Relaxed structures from a DFT study of the etch step Cl2(g) → Cl (on 1 O) + Cl (on 3 Y) (Cl2 breaking its Cl-Cl bond) on bare bixbyite Y2O3(111)

They can include metastable forms, forms that only their symmetry keeps from distorting, and reference structures, such as a clean host or a free molecule. Many lattices were held, and may come from another functional. Learned potentials proposed many of the starting structures, and made any amorphous part.

A slab (2 Cl, 72 O and 48 Y atoms), relaxed in r2SCAN+rVV10 with the first 40 atoms held:
122
Lattice="14.9658 0 0 -7.4829 12.9608 0 0 0 25" pbc="T T F"
O -0.028 6.558 6
O -1.793 9.699 6
O 1.81 9.658 6.001
O 3.585 6.307 6.317
O -3.818 6.697 6.316
O 0.222 12.912 6.317
O 9.199 3.11 6.449
O 7.665 6.412 6.45
O 10.955 0.029 6.457
O 5.573 3.434 6.451
O 2.027 3.454 6.459
O 9.457 9.473 6.458
Y -0.003 8.639 6.75
Y 7.278 2.026 6.811
Y 9.565 5.29 6.811
Y 5.596 5.64 6.811
Y -1.866 5.791 6.893
Y 3.394 8.45 6.894
Y -1.538 11.675 6.894
Y 11.103 2.109 7.04
Y 3.754 2.286 7.041
Y 1.62 5.534 7.039
Y 7.582 8.562 7.041
Y -3.504 8.785 7.039
Y 1.873 11.597 7.039
Y 0.318 2.337 7.259
Y -5.621 11.512 7.259
Y 5.294 12.068 7.259
O 1.976 0.774 7.368
O 13.301 1.325 7.368
O 7.161 10.857 7.368
O 5.379 0.816 7.641
O 11.563 4.25 7.64
O 5.496 7.889 7.642
O -0.355 4.382 7.806
O 3.86 10.463 7.806
O -3.515 11.071 7.805
O -1.696 7.598 8.076
O 1.743 7.694 8.076
O -0.058 10.624 8.076
O 7.559 2.28 8.98
O 5.669 5.273 8.975
O 9.206 5.403 8.975
O 11 1.913 9.219
O 3.629 2.481 9.219
O 7.82 8.568 9.212
O 2.001 5.134 9.364
O -4.059 8.647 9.354
O -5.806 11.653 9.436
O 2.044 12.136 9.366
O 0.271 2.104 9.457
O 5.513 12.159 9.452
Y 2.138 0.877 9.834
Y 5.603 1.319 9.836
Y 11.007 4.169 9.803
Y 5.846 7.452 9.809
Y 7.174 10.665 9.827
Y 13.104 1.396 9.886
Y 0.004 4.328 10.005
Y 7.468 4.32 10
Y -3.75 10.794 10.014
Y 3.733 10.778 10.015
Y 9.118 1.179 10.239
Y 3.942 4.474 10.223
Y 1.829 7.259 10.22
Y 9.377 7.297 10.227
Y -2.146 7.761 10.195
Y 0.303 10.926 10.218
O -0.292 6.532 10.614
O 1.994 9.448 10.637
O -1.713 9.935 10.57
O -2.009 3.519 10.691
O 5.459 9.453 10.669
O -3.439 12.94 10.681
O 11.331 6.149 10.823
O 3.957 6.735 10.827
O 7.193 0.074 10.879
O 5.752 3.239 11.055
O 9.263 3.4 11.067
O 7.401 6.353 11.058
O 1.682 1.038 11.961
O 7.549 10.977 11.954
O 13.054 1.005 12.071
O 0.342 4.247 12.245
O -3.98 10.533 12.233
O 3.665 11.125 12.208
O 9.563 0.887 12.396
O 3.386 4.374 12.395
O 9.584 7.82 12.398
O 0.253 10.681 12.528
O 1.642 7.334 12.717
O -1.995 7.849 12.679
Y -0.329 6.322 12.792
Y -1.869 10.082 12.762
Y -1.515 3.124 12.949
Y 2.18 9.597 12.885
Y 11.198 6.355 12.992
Y 3.836 6.531 13.002
Y 5.632 9.959 12.978
Y -3.96 12.807 12.999
Y 0.02 12.934 13.118
Y 1.886 2.833 13.155
Y 9.228 3.018 13.211
Y 5.381 3.338 13.22
Y 7.671 6.608 13.227
Y 9.027 9.927 13.15
Y 3.992 12.95 13.298
Y 7.475 12.946 13.29
O 7.277 2.208 13.571
O -2.054 5.144 13.575
O 9.374 5.196 13.586
O 5.755 5.516 13.585
O 4.025 8.597 13.552
O -1.942 12.128 13.566
O 3.809 1.931 13.737
O 7.274 8.677 13.726
O 0.035 2.076 14.045
O 11.397 2.354 14.009
O -5.695 11.91 14.035
O 5.712 11.878 14.045
Cl 1.96 11.795 14.932
Cl 11.032 2.74 15.619
